Simulation summary

Calculations on the etch step (*Si)Si(OH)3 + H2O2(g) → *Si(OH) + Si(OH)4(g) (H2O2 breaking the last Si-Si back bond; once the site has reacted with 2 H2O) on Si(100)(2×1)-H, one H atop each dimer atom (1.18 nm² surface cell) with ωB97M-V//r²SCAN+rVV10 (remark: r2SCAN+rVV10 missed its lab check on barriers; a lower path may exist) yield an E_a from the adsorbed state of 1.17 eV, a saddle-point energy relative to the separated reactants of 0.71 eV and an energy barrier of the back reaction from the adsorbed products of 6.55 eV.
Calculations on the etch step (*O)2SiF2 + H2O(g) → (*O)SiF2(OH) + *OH (H2O breaking the Si-O back bond; once the site has reacted with 1 HF) on amorphous SiO2 with 1.4 free OH per nm² (at the Si that starts bonded to F at 1.58, F at 1.58, O at 1.59 and O at 1.60 Å, whose 1.60 Å bond breaks, 1.45 nm² cell) with HSE06-D3(BJ)//r²SCAN+rVV10 with a CCSD(T) cluster correction (remark: r2SCAN+rVV10 missed its lab check on barriers; one patch of a glass that a learned potential made; one site of one small amorphous model; the surface is metastable, as it has a lower form) yield an E_a (from the adsorbed state) of 1.20 eV, a saddle-point energy relative to the separated-reactant asymptote of 0.85 eV, an energy barrier for the reverse reaction of 0.88 eV and a largest energy rise from any state to a later one on the reaction profile (overall barrier) of 1.20 eV.